{"compound": "CsAgHgS2", "space_group": "Cmme", "method": "r2SCAN+rVV10", "mean Bader charge on cesium atoms [e]": 0.82, "mean Bader charge on silver atoms [e]": 0.27, "mean Bader charge on mercury atoms [e]": 0.50, "mean Bader charge on sulfur atoms [e]": -0.80}
{"compound": "AgCoCr4Se8", "space_group": "F-43m", "method": "r2SCAN + spin-orbit coupling", "net spin magnetization [T]": 0.34}
{"compound": "Au3Ga2Y", "space_group": "C2/m", "method": "DFT-r2SCAN", "mean Bader charge on yttrium atoms [e]": 1.83, "mean Bader charge on gold atoms [e]": -0.87, "mean Bader charge on gallium atoms [e]": 0.39}
{"compound": "CaCdCl6Pb", "space_group": "P-31c", "method": "DFT-HSE06", "calculated minimum vertical gap between the valence and conduction bands [eV]": 4.84, "calculated band gap including spin-orbit coupling [eV]": 4.12, "calculated Eg^dir (with SOC) [eV]": 4.12}
{"compound": "Co2ErGe2", "space_group": "I4/mmm", "method": "DFT-r2SCAN", "mean Bader charge on erbium atoms [e]": 1.67, "mean Bader charge on cobalt atoms [e]": -0.30, "mean Bader charge on germanium atoms [e]": -0.54}
{"compound": "Br12Cs4NaPu3", "space_group": "Im-3m", "method": "DFT-HSE06", "calculated band-gap energy [eV]": 0.0}
{"compound": "Te4Zr", "space_group": "P4/mcc", "method": "r2SCAN+rVV10", "electric field gradient (EFG) Vzz at zirconium nuclei [×10²¹ V/m²]": 1.34, "(Vxx − Vyy)/Vzz at the Zr site": 0.00, "magnitude of the Zr quadrupole coupling constant [MHz]": 5.70, "frequency of the uppermost Zr NQR line [MHz]": 1.71, "electric field gradient (EFG) Vzz at tellurium nuclei [×10²¹ V/m²]": 52.4, "(Vxx − Vyy)/Vzz at the Te site": 0.32}
{"compound": "C18H12N4O4", "space_group": "P-1", "method": "r2SCAN+rVV10", "energy above the hull (EAH) [meV/atom]": 252, "atomisation energy per atom [eV atom⁻¹]": 5.36, "theoretical density [g/cm^3]": 1.62}
{"compound": "AsLa8Si5", "space_group": "I-4", "method": "DFT-r2SCAN", "real part of the relative permittivity at 633 nm": 5.6, "imaginary part of the dielectric constant at a wavelength of 633 nm": 14}
{"compound": "Fe3HfZr2", "space_group": "P4/mmm", "method": "DFT-r2SCAN", "ρλ product along the least favorable axis [×10⁻¹⁶ Ω m²]": 29.7}
{"compound": "Cu7O12Y", "space_group": "Im-3", "method": "DFT-r2SCAN", "stiffness matrix element C11 [GPa]": 347, "stiffness matrix element C12 [GPa]": 142, "stiffness matrix element C44 [GPa]": 95.6}
{"compound": "Au5Cu4In", "space_group": "P4/mmm", "method": "DFT-r2SCAN", "bare Drude plasma energy [eV]": 7.87, "lowest principal unscreened plasma frequency [eV]": 7.00, "quasi-static Q_LSPR (−ε1/ε2) at 633 nm": 1.8, "αs (opaque sample) [%]": 20, "VLT (10 nm film) [%]": 39, "hyperbolic spectral bandwidth Δ(ħω) [eV]": 0.00}